Within RPBE//r2SCAN+rVV10, the etch step (*O)3Si(OH) + HF(g) + NH3(g) → (*O)2SiF(OH) + *OH + NH3(g) (HF breaking the Si-O back bond, with NH3 as the proton's relay) on amorphous SiO₂ surface bearing 1.4 free OH groups per square nanometer (initial d(Si-O) = 1.62, 1.63, 1.65, 1.66 Å at the reacting Si, 1.66 Å bond broken, cell area 1.45 nm²) (remark: r2SCAN+rVV10 missed its lab check on barriers; a higher saddle may lie on the way; one patch of a glass that a learned potential made; one site of one small amorphous model; the saddle covers only a later part of the step; the saddle may be that of another motion; the surface is metastable, as it has a lower form) is found to have an E_act (adsorbed reactants → TS) of 0.48 eV and an energy of the transition state with respect to the infinitely separated reactants of -0.30 eV.
Within r2SCAN molecular dynamics, the recoil ejection of AlBr from the surface of initially bare Al(111), then modified (added Br: 3.6 per nm²) (kick along the outward normal to the group AlBr as a whole with ligands that it shared with its neighbours, which has 9 Al-Al and 1 Br-Al bonds to the surface and whose Al lies 2.66 Å below the highest atom, 0.83 nm² cell at 0 K, one trajectory after a recoil of 3.212 eV) is found to have a Δz of AlBr at 23.01 fs of 0.54 angstrom, a Δz of AlBr at 44.76 fs of 1.03 angstrom, a Δz of AlBr at 70.07 fs of 1.54 angstrom, a Δz of AlBr at 97.34 fs of 2.03 angstrom, a Δz of AlBr at 132.4 fs of 2.52 angstrom and a Δz of AlBr at 183.05 fs of 3.01 angstrom.
one Zr adatom at the triangular-microfaceted B step of the Ir(111) surface was studied in RPBE (remark: the same calculation in r2SCAN+rVV10 missed its lab check on barriers), where its terrace migration energy for hopping, upper terrace equals 0.341 eV, its ledge diffusion barrier, hopping at the foot of the step equals 0.501 eV, its step-down diffusion barrier via the hopping mechanism, relative to the upper-edge site equals 0.734 eV, its ΔEES for the hopping mechanism, ETS(descent) − ETS(terrace) equals 0.513 eV, its energy barrier for an adatom at the upper step edge to descend by exchange with a step-edge atom equals 0.690 eV and its ES barrier for descent by exchange, E_saddle(step) − E_saddle(terrace) equals 0.469 eV.
The band of the bend of OH bonded to Si (mixed with the Si-O stretch of OH bonded to Si; 2 modes per cell) at the reacting site before the step O-H* + Hf(NEtMe)4 → O-Hf(NEtMe)3* + HNEtMe on OH/H-terminated Si(100)-(2×1) (one of each per dimer, all OH on the same side of the dimer row) (1.2 nm² supercell) was studied in rev-vdW-DF2, where its intensity-weighted centroid of the harmonic frequencies equals 889 1/cm.